Compound  Symmetry  System  Method  Result
Ta3Pd2  I4/mmm  on the lattice of V3Pd2  PBEsol+SOC  density of electronic states g(E) within roughly 0.2 eV on either side of the Fermi level 0.643 states/eV per atom
Sc$_{2}$HfLi intermetallic  P4/mmm  -  GGA-PBEsol  density of electronic states g(E) within roughly 0.2 eV on either side of the Fermi level 1.234 states/eV per atom; Fermi velocity averaged over the Fermi surface 2.052 10⁵ m/s; shear modulus (VRH average) 23.13 GPa; aggregate Young's modulus Y (VRH) 58.40 GPa; c$_{11}$ 107.2 GPa; c$_{12}$ 13.37 GPa